DFT results

DFT (r2SCAN) predicts that tetragonal VCu<sub>2</sub>AgSe<sub>4</sub> (P-42m, #111) has a mean force-constant self-term for Ag of 66 N/m, a mean force-constant self-term for Cu of 97 N/m, a mean force-constant self-term for V of 274 N/m and a mean force-constant self-term for Se of 148 N/m.
DFT (r2SCAN) gives orthorhombic RbH<sub>3</sub>FPO<sub>4</sub> (Pna2<sub>1</sub>, #33) a mean force-constant self-term for Rb of 34 N/m, a mean force-constant self-term for H of 173 N/m, a mean force-constant self-term for P of 1061 N/m, a mean force-constant self-term for O of 403 N/m and a mean force-constant self-term for F of 189 N/m.
DFT (r2SCAN) predicts that TiGe2O6 (C2/c) has a mean force-constant self-term for Ti of 393 N/m, a mean force-constant self-term for Ge of 584 N/m and a mean force-constant self-term for O of 288 N/m.
DFT (r2SCAN) predicts that double perovskite TaNdSr<sub>2</sub>O<sub>6</sub> has a mean force-constant self-term for Sr of 108 N/m, a mean force-constant self-term for Nd of 234 N/m, a mean force-constant self-term for Ta of 449 N/m and a mean force-constant self-term for O of 168 N/m.